Computed values

Q: What does TASK give for orthorhombic SiC (Cmc2$_1$)?
A: The calculated energy gap is 2.70 eV.
Experimentally, SiC (4H, P63mc) has a band gap of 3.3 eV (indirect).

Task: estimate the HSE06 result for monoclinic Cd$_4$Zn$_6$TeS$_3$Se$_6$ (Pm).
Answer: calculated energy gap 1.87 eV

Task: estimate the PBEsol+DMFT result for monoclinic NbCr$_2$SeS$_5$ (Cm).
Answer: calculated energy gap 0.00 eV

Q: What does HSE06 give for the (100) surface of Ta4AlGe (I422) (9.4 Å film)?
A: The calculated energy gap is 0.00 eV.

Task: estimate the r²SCAN result for a (110) film of Tl$_5$BiTe$_4$ (around 9 Å in thickness, indices relative to the ordered structure's axes, outermost Tl exchanged for In).
Answer: calculated energy gap 0.82 eV

Task: estimate the r2SCAN+rVV10 result for CrIn2TeO8(010) surface (#65) (10.3 Å thick) (remark: doubtful: the gap is so narrow that the bands may be crossed or inverted).
Answer: calculated energy gap 0.04 eV

Task: estimate the LDA result for monoclinic CuSbS$_2$(110) (C2/c) (9.8 Å thick).
Answer: calculated energy gap 0.16 eV
Experiment gives CuSbS2 (Pnma) a band gap of 1.5 eV (direct, p-type).

Q: What does WC give for monoclinic SnBiSe$_3$(010) (P2$_1$/m) (8.1 Å thick)?
A: The calculated energy gap is 0.82 eV.

Task: estimate the HISS result for Ca2Pb3As3O12Br (P63/m).
Answer: calculated energy gap 5.05 eV

Task: estimate the HSEsol result for monoclinic LiAuS$_2$(110) (C2/m) (12.6 Å thick).
Answer: calculated energy gap 1.49 eV

Task: estimate the HSE06 result for a (100) film of Hf$_4$TiC$_5$ (t$_{film}$ ≈ 7 Å, surface ∥ parent {310}_cubic, outermost C → B).
Answer: calculated energy gap 0.00 eV

Task: estimate the HSE06 result for the (110) surface of Mn3Co (Fm-3m) (4.0 Å film).
Answer: calculated energy gap 0.00 eV

Q: What does HSE06 give for monoclinic Ba$_4$GeBr$_4$(010) (C2/m) (9.5 Å thick)?
A: The calculated energy gap is 0.81 eV.

Task: estimate the HSE06 result for orthorhombic Cu$_2$HgGeS$_2$Se$_2$(110) (Fmm2) (14.0 Å thick).
Answer: calculated energy gap 0.36 eV

Q: What does HSE06 give for Na3MoO3F3 (R3)?
A: The calculated energy gap is 5.69 eV.

Q: What does HSE06+D3(BJ) give for monoclinic IrSnSe$_4$ (C2/m)?
A: The calculated energy gap is 0.00 eV.

Task: estimate the HSE12s result for a sheet of trigonal Fe$_2$Te (P$\bar{3}$m1) (2-layer stack).
Answer: calculated energy gap 0.00 eV

Q: What does HSE03 give for hexagonal MgCdZnS$_3$ (P6$_3$mc)?
A: The calculated energy gap is 2.62 eV.

Task: estimate the optPBE-vdW result for orthorhombic Ba$_2$LaAcO$_4$I$_2$ (Amm2).
Answer: calculated energy gap 3.38 eV

Q: What does PBEsol give for tetragonal ScAl$_3$As$_4$S$_{16}$ (I$\bar{4}$)?
A: The calculated energy gap is 1.26 eV.

Q: What does PBEsol give for a (110) film of Pd$_8$Cu (t$_{film}$ ≈ 12 Å, surface ∥ parent {100}_cubic, outermost Pd → Ni)?
A: The calculated energy gap is 0.00 eV.

Task: estimate the HSE06 result for monoclinic FeCoNi$_3$ (Cm).
Answer: calculated energy gap 0.00 eV

Q: What does HSE06 give for hexagonal BaCdOS(11$\bar{2}$0) (P6$_3$mc) (4.2 Å thick)?
A: The calculated energy gap is 3.41 eV.

Q: What does HSE06 give for orthorhombic Ba$_3$Au$_3$Ag$_2$ (Cmcm)?
A: The calculated energy gap is 0.00 eV.

Task: estimate the SG4 result for orthorhombic Ag$_2$GeS$_2$Te(100) (Imm2) (8.3 Å thick).
Answer: calculated energy gap 1.21 eV

Q: What does PBEsol+DMFT give for monoclinic CaNb$_3$O$_8$ (Cm)?
A: The calculated energy gap is 0.00 eV.

Task: estimate the HSE12s result for the (001) surface of Ta10Nb (C2/m) (7.1 Å film).
Answer: calculated energy gap 0.00 eV

Task: estimate the PBEsol result for V2AgO6 (P-1) (remark: doubtful: the gap is so narrow that the bands may be crossed or inverted).
Answer: calculated energy gap 0.13 eV

Q: What does HISS give for perovskite YGaO$_3$(100) (Pnma) (8.3 Å thick)?
A: The calculated energy gap is 5.02 eV.

Q: What does HSE06 give for the (100) surface of Ag3AsS4 (Pmn21) (7.7 Å film)?
A: The calculated energy gap is 2.66 eV.

Q: What does HSE06+D3(BJ) give for monoclinic Ta$_2$MoWSe$_8$ (Pm)?
A: The calculated energy gap is 0.00 eV.

Task: estimate the HSE12s result for tetragonal TiVCrMn(110) (P4mm) (4.1 Å thick).
Answer: calculated energy gap 0.00 eV